Computed values

Task: estimate the EV93 result for B_C (site 2 of 4) in Nb2W5C7 (No. 187) (4.76% B).
Answer: density of states within about 0.4 eV of the Fermi level 0.407 states/eV per atom

Task: estimate the DFT (r2SCAN) result for Fe3Co3Ni4 (No. 156).
Answer: density of states within about 0.4 eV of the Fermi level 0.792 states/eV per atom, spin polarisation near the Fermi level -66.76 % and largest spin moment on one atom 2.725 μB

Q: What does DFT (r2SCAN) give for HfZrCS (No. 164)?
A: The density of states within about 0.4 eV of the Fermi level is 0.211 states/eV per atom.

Q: What does r2SCAN+rVV10 give for V_Nb^× in TiNb2Ge2 (No. 127) (30-atom cell)?
A: The density of states within about 0.4 eV of the Fermi level is 0.443 states/eV per atom.

Q: What does r2SCAN+D3(BJ) give for In_Zr^× in Sc5ZrIn4 (No. 123) (40-atom cell)?
A: The density of states within about 0.4 eV of the Fermi level is 0.808 states/eV per atom.

Q: What does r2SCAN+SOC give for Nb_Mo in Ti6MoFe (No. 139) (1 in 4)?
A: The density of states within about 0.4 eV of the Fermi level is 1.355 states/eV per atom.

Q: What does DFT (LDA) give for Si_Ir in A15 Nb3Ir (25% Si)?
A: The density of states within about 0.4 eV of the Fermi level is 0.847 states/eV per atom.

Task: estimate the r2SCAN+D4 result for O_i^× in UB2 (No. 191) (36-atom cell).
Answer: density of states within about 0.4 eV of the Fermi level 0.925 states/eV per atom